Within r²SCAN, a neutral Cd vacancy in CdIn2Se4 (P-42m) (28-atom cell, from the pure elements) is found to have a formation energy of 2.98 eV.
Within r²SCAN, V_{Cd} (q = 0) in CdHgSSe (P3m1) (pure-element reservoirs, 36-atom supercell) is found to have a formation energy of 3.59 eV.
V_{O} (q = 0) (next to 1 Mn) in Ruddlesden-Popper Sr₂MnO₄ (pure-element reservoirs, 28-atom supercell) was studied in GGA-PBEsol, where its formation energy equals 4.07 eV.
Within LDA, V_{In} (q = 0) (site 6 of 6) in In₃P₂As (P3m1) (pure-element reservoirs, 36-atom supercell) (remark: doubtful) is found to have a formation energy of 3.79 eV.
Within GGA-PBEsol, Moᵢ (q = 0) in TiMoC (P3m1) (pure-element reservoirs, 27-atom supercell) (remark: doubtful: it includes the strain energy of another functional's geometry) is found to have a formation energy of 5.08 eV.
Within r²SCAN, V_{Ga} (q = 0) in Cu₂GaInO₄ (P3̄m1) (pure-element reservoirs, 32-atom supercell) is found to have a formation energy of 6.69 eV.
Within r²SCAN, V_{Se} (q = 0) (6-fold site) in Bi₂Se (P3̄m1) (supercell size: 36 atoms, chemical potential limit: Se-rich) is found to have a formation energy of 0.59 eV.
V_{Si} (q = 0) (site 12 of 13) in SnSi₁₃ (Cm) (supercell size: 42 atoms, chemical potential limit: Sn-rich) was studied in LDA (remark: doubtful: it includes the strain energy of another functional's geometry), where its formation energy equals 3.82 eV.
Al_{As} (q = 0) (site 2 of 4) in AlGa₅As₆ (Cm) (pure-element reservoirs, 36-atom supercell) was studied in SevenNet-l3i5 (machine-learned potential), where its formation energy equals 2.12 eV.
V_{H} (q = 0) in δ-TiH₂ (supercell size: 48 atoms, chemical potential limit: H-rich) was studied in r²SCAN (remark: doubtful: it includes the strain energy of another functional's geometry), where its formation energy equals 0.73 eV.
A neutral Li interstitial in HfZrSe2Te2 (P3m1) (24-atom cell, from the pure elements) was studied in GGA-PBEsol (remark: doubtful: it includes the strain energy of another functional's geometry), where its formation energy equals -1.37 eV.
A neutral Cd vacancy in Li4PdCdIn2 (R3m) (32-atom cell, from the pure elements) was studied in AM05, where its formation energy equals 1.06 eV.
Fe_{Co} (q = 0) in Co₂FeSi (Fm3̄m) (pure-element reservoirs, 32-atom supercell) was studied in GGA-PBEsol, where its formation energy equals -0.22 eV.
Within LDA, Clᵢ (q = 0) in MgAg₆Cl₈ (Fm3̄m) (pure-element reservoirs, 30-atom supercell) (remark: doubtful: it includes the strain energy of another functional's geometry) is found to have a formation energy of 0.33 eV.
Within PET-OMat-S (machine-learned potential), a neutral C vacancy (next to 6 Ta) in ZrTa3C4 (Pm-3m) (32-atom cell, from the pure elements) is found to have a formation energy of 0.37 eV.
Oᵢ (q = 0) in MgO (R3̄m) (in-plane strain: -2.4% biaxial, plane: (111), cell size: 32 atoms, μ_Mg at the Mg-rich limit) was studied in GGA-PBE, where its formation energy equals 8.38 eV.
Within RPBE, V_{Cu} (q = 0) in CuP₂ (P2₁/c) (supercell size: 24 atoms, chemical potential limit: P-rich) (remark: doubtful: it includes the strain energy of another functional's geometry) is found to have a formation energy of 0.42 eV.
Within LDA, Li_{Br} (q = 0) in LiBr (I4/mmm) (in-plane strain: +2% biaxial, plane: (001), cell size: 32 atoms, μ_Br at the Br-rich limit) (remark: doubtful: it includes the strain energy of another functional's geometry) is found to have a formation energy of 8.45 eV.
V_{Sn} (q = 0) in ordered Sn₀.₂₅Si₀.₇₅ (R3m) (supercell size: 28 atoms, chemical potential limit: Sn-rich) was studied in PET-OMat-S (machine-learned potential), where its formation energy equals 2.24 eV.
Within MACE-MPA-0 (machine-learned potential), a neutral Al-on-As antisite in Al2PAs (R3m) (under +1.2% of biaxial strain in the (0001) plane ({111} on the underlying cubic axes), 28-atom cell, from the pure elements) is found to have a formation energy of 2.61 eV.
Within PBEsol+D3(BJ), V_{Al} (q = 0) (site 1 of 2) in InGa₂Al₂As₅ (Cm) (pure-element reservoirs, 30-atom supercell) (remark: doubtful: it includes the strain energy of another functional's geometry) is found to have a formation energy of 3.76 eV.
Within GGA-PBEsol, V_{Hf} (q = 0) (site 2 of 3) in Hf₂CN (C2/m) (pure-element reservoirs, 24-atom supercell) (remark: doubtful: it includes the strain energy of another functional's geometry) is found to have a formation energy of 6.74 eV.
Within SevenNet-l3i5 (machine-learned potential), V_{Ti} (q = 0) in 1T-TiS₂ (in-plane strain: +1.5% biaxial, plane: (0001), cell size: 27 atoms, μ_Ti at the Ti-rich limit) (remark: doubtful: it includes the strain energy of another functional's geometry) is found to have a formation energy of 6.21 eV.
V_{Si} (q = 0) in NbSi₂ (P3₂12) (supercell size: 27 atoms, chemical potential limit: Si-rich) was studied in GGA-PBE, where its formation energy equals 2.56 eV.
Ge_{C} (q = 0) in Ge₂CO₂ (I4̄m2) (pure-element reservoirs, 25-atom supercell) was studied in vdW-DF-cx (remark: doubtful: it includes the strain energy of another functional's geometry), where its formation energy equals 2.81 eV.
Within PET-OMAD-S (machine-learned potential), V_{Cd} (q = 0) in ordered Cd₀.₇₅Hg₀.₂₅Se (P4̄3m) (pure-element reservoirs, 32-atom supercell) is found to have a formation energy of 3.02 eV.
Within SevenNet-0 (machine-learned potential), a neutral O vacancy in anti-Ruddlesden-Popper Ca4Sb2O (I4/mmm) (35-atom cell, from the pure elements) is found to have a formation energy of 5.70 eV.
V_{C} (q = 0) in ZrNbC₂ (R3̄m) (pure-element reservoirs, 28-atom supercell) was studied in PET-OMat-S (machine-learned potential), where its formation energy equals 0.58 eV.
Within LDA, a neutral Cu vacancy (site 1 of 2) in Mg3CdCu8 (P-4m2) (24-atom cell, from the pure elements) (remark: doubtful: it includes the strain energy of another functional's geometry) is found to have a formation energy of 1.21 eV.
A neutral Si vacancy in orthorhombic PtSi (Pnma) (32-atom cell, Si-rich) was studied in SCAN (remark: doubtful: it includes the strain energy of another functional's geometry), where its formation energy equals 1.06 eV.
A neutral Au vacancy in AuZn (P63/mmc) (32-atom cell, Au-rich) was studied in WC (remark: doubtful: it includes the strain energy of another functional's geometry), where its formation energy equals 1.04 eV.
Within LDA, a neutral Ga vacancy in In2GaAs2Sb (Cm) (30-atom cell, from the pure elements) (remark: doubtful: it includes the strain energy of another functional's geometry) is found to have a formation energy of 3.12 eV.